Calculated properties

CoPd₅As in #123, neutral Co vacancy defect (Vac_Co), periodic cell with 28 atoms | DFT (r2SCAN) | density of states within about 0.4 eV of the Fermi energy: 0.514 states/eV per atom | spin polarization near the Fermi level: -1.39 % | total spin magnetic moment of the cell: 3.044 μ_B | highest spin moment of any atom: 2.481 μ_B
Ag4GeSb3Te8 in R-3m, Se substituting for Te (next to 3 Ag and 3 Sb), 1 in 16 | DFT (PBEsol) | ΔE_sub: -0.2 eV
WMnFeAl in F-43m, neutral Mn-on-W antisite, 32-atom cell, from the pure elements | DFT (PBEsol) | defect formation enthalpy ΔH_f: 0.4 eV
orthorhombic TiNiSi, neutral Ni-on-Ti antisite defect (Ni_Ti), periodic cell with 24 atoms | hybrid DFT (HSE06) | density of states within about 0.4 eV of the Fermi energy: 0.382 states/eV per atom
MgBeZn₂O₄ in #121, (100) slab, 8.8 Å thick | BEEF-vdW (remark: doubtful: it includes the strain energy of another functional's geometry) | surface energy γ: 2.6 J/m^2
Ir₄Sb₃AsTe₄ in #1 | DFT (PBEsol) | electron effective mass: 0.64 m0
Y₂Sc₆Sb₃As₅ in #44 | DFT (r2SCAN) | mean As–neighbor distance (6 nearest neighbors): 2.854 Å
TaNiP in #62, (100) slab, 12.1 Å thick | HISS | density of states within about 0.2 eV of the Fermi energy: 0.376 states/eV per atom
Sc₃Se₂S in #71, (100) slab, 5.6 Å thick | DFT (PBEsol) | density of states within about 0.2 eV of the Fermi energy: 0.583 states/eV per atom
Nb₄Rh in #166, neutral C in an interstitial position (Cᵢ), periodic cell with 35 atoms | N12 | density of states within about 0.4 eV of the Fermi energy: 0.938 states/eV per atom
NbMo2Se6, sheet | r²SCAN+D3(BJ) | highest spin moment of any atom: 0.384 μ_B
alpha-TeO₂ in #92, Mn atom occupying a Te lattice site (Mn_Te), 1 out of 16 | DFT (PBEsol) | total spin magnetic moment of the cell: 3 μ_B | highest spin moment of any atom: 2.269 μ_B
Ba₃Zn₂Ge₄ in #12, (001) slab, 8.9 Å thick | hybrid DFT (HSE06) (remark: doubtful: it includes the strain energy of another functional's geometry) | surface energy γ: 0.7 J/m^2
InSiTe3, sheet | DFT (PBEsol) | E_vac − E_CBM: 4.4 eV
TaVAl6 in P4/mmm | PET-OMAD-S (machine-learned potential) | C44: 93.86 GPa | Hill-averaged Poisson ratio: 0.213
ZrTi₅ in #189, (10-10) slab, 17.7 Å thick | DFT (r2SCAN) | density of states within about 0.2 eV of the Fermi energy: 1.115 states/eV per atom
Zr₅C₃N₂ in #166 | DFT-LDA | density of states within about 0.4 eV of the Fermi energy: 0.235 states/eV per atom
Sc₃GeS₂ in #164, (11-20) slab, 7.4 Å thick | hybrid DFT (HSE06) | calculated band-gap energy: 0.0 eV
Ba₃Tm₂O₅Cl₂ in #139, Br atom occupying a Cl lattice site (Br_Cl), 1 out of 4 | DFT (PBEsol) | unit cell dimension a: 4.340 Å | cell length c: 24.86 Å | average of the 14 shortest interatomic distances from the doping site: 3.492 Å | atomic volume change ΔΩ/Ω_0: 1.233 %
ThN, (001)-oriented slab, thickness ~13 Å, Zr replacing the outermost Th atoms | DFT (PBEsol) | average nearest-neighbour interatomic distance: 2.309 Å | thickness between the outermost atoms: 9.819 Å | nearest-neighbour distance from a substitution site to the rest of the slab: 2.112 Å
YNiB4 in I4/mmm | r²SCAN+rVV10 | density of states within about 0.4 eV of the Fermi energy: 0.250 states/eV per atom
Bi₈SeS₅Te₆ in #6 | rev-vdW-DF2 | enthalpy of mixing ΔH_mix from the R3m end members Bi₄Se₃Te₃ and Bi₄S₃Te₃: -2.748 meV per atom
Pt₄CuSn in #12 | MACE-MPA-0 (machine-learned potential) | E_f: -0.2 eV per atom
MnPd₂Sn in #225, (110) slab, 6.7 Å thick | DFT (r2SCAN) (remark: doubtful) | spin polarization near the Fermi level: -9.61 %